[harmonic transition-state theory on r2SCAN+rVV10//rev-vdW-DF2] reaction SiI* → I* + Si* on Si-terminated MnP-type RhSi(011) (axes b < a < c) (remark: the same calculation in rev-vdW-DF2 missed its lab check on barriers): decadic logarithm of the forward rate coefficient in s⁻¹ at 200 °C = 10.4, decadic logarithm of the forward rate coefficient in s⁻¹ at 300 °C = 10.7, decadic logarithm of the forward rate coefficient in s⁻¹ at 400 °C = 11.0, log10 of the reverse rate constant in s⁻¹ at 300 °C, per site at unit coverages = 8.0
[RPBE ΔSCF on r2SCAN+rVV10 geometries] clean Mo(110) surface, O atom (bonded to Mo, and to Mo of the surface) of intact adsorbed MoO2Cl2, adsorbed at a surface density of 0.89 × 10¹⁴ per cm² (remark: not checked against measurements; partly dissociated, with a bond stretched by over 18%; at best metastable, as a reacted form is lower): chemical shift of the oxygen 1s binding energy relative to oxygen bonded to molybdenum in MoO₂Cl₂ vapour, corrected by adding the work function of the adsorbate-free surface = -3.88 eV
[r²SCAN] C-doped SiGe (F-43m, 8.7×10²⁰ cm⁻³, 3.7% of Ge sites substituted), ordered alloy, neutral dopants in a periodic supercell, undoped r2SCAN lattice parameters (remark: not checked against measurements): mean normal strain (εxx + εyy + εzz)/3 on freeing the cell = -0.758 %, linear lattice strain per unit dopant concentration = -8.73 Å3, theoretical lattice-strain component of ΔEg upon doping = -0.035 eV
[r2SCAN+rVV10] AlN(10-10), with one NH2 on each top Al and one H on each top N, after replacing 6.5 NH2 per nm² by Cl, removal of one surface atom as AlCl3(g), 0.93 nm² supercell (remark: not checked against measurements; an upper bound): minimum removal energy over the sites sampled, any ligands coming from the surface = 6.47 eV